{"compound": "ZrTi3N4", "space_group": "C2/m", "method": "PET-OMAD-S (machine-learned potential)", "cell volume per atom [Å3/atom]": 9.9}